FeMoSi2 (space group P21) by PBEsol => theoretical energy band gap 0.0 eV
GeTiO4 (space group No. 149) by B3LYP => theoretical energy band gap 5.9 eV
HfGa (space group P-6m2), (11-20) surface, 6.2 Å film by PBEsol => theoretical energy band gap 0.0 eV
Cs2PbSnCl6 (space group No. 123) by HSE06 => theoretical energy band gap 1.8 eV